Computed values

TiN(111) slab capped by a complete layer of NH in place of the next N plane, surface N atom (bonded to 3 Ti, and to Ti of the adsorbate; 0.1 Å above the adsorbate-free surface's top heavy atom) beside the adsorbed product of the step N-H* + Ti(OiPr)4 → N-Ti(OiPr)3* + iPrOH, coverage 1.08 per nm² by r²SCAN+rVV10 (remark: an idealized termination; the product may have lower forms) => shortest bond length N-Ti 2.05 Å, longest bond length N-Ti 2.06 Å, bond length N-Ti (to the adsorbate) 1.87 Å